Calculated properties

SnGeSe<sub>4</sub> in Pc, neutral Se-on-Sn antisite defect, 36-atom host supercell, chemical potentials taken from the elemental phases / r²SCAN / formation energy E<sub>f</sub> 2.67 eV
HfZr<sub>2</sub>Cr<sub>2</sub>N<sub>5</sub>(0 1 0) in C2/m, 8.9 Å thick / PBEsol / E<sub>surf</sub> 1.32 J m⁻²
BaSrRhGe in R3m, Hf substituting for Sr, 1 in 7 / rev-vdW-DF2 / near-Fermi-level density of states (DOS, window half-width ≈ 0.4 eV) 0.879 states/eV per atom
Ba<sub>2</sub>PtSi in R3m, neutral Pt-on-Si antisite defect, 28-site supercell / r²SCAN / near-Fermi-level density of states (DOS, window half-width ≈ 0.4 eV) 0.765 states/eV per atom